Calculated properties

1. gaseous Sb(NCO)3: PBE0-D3(BJ) total dipole moment 3.83 D, ε_HOMO -8.60 eV, computed E_gap (HOMO-LUMO) 6.68 eV, zero-point vibrational correction 104.8 kJ/mol, standard molar entropy at 298 K 458 J/(mol K), harmonic frequency of the strongest IR band 2326 cm^-1
2. CF2 adsorbed on silanol-terminated α-quartz SiO2(0001), 9.7 geminal Si–OH nm⁻², undissociated, 0.70 molecules/nm²: r2SCAN+rVV10 (remark: at best metastable, as a reacted form is lower in r2SCAN+rVV10) net QTAIM charge of the adsorbate 0.03 e, ΔE_vac on adsorption -0.24 eV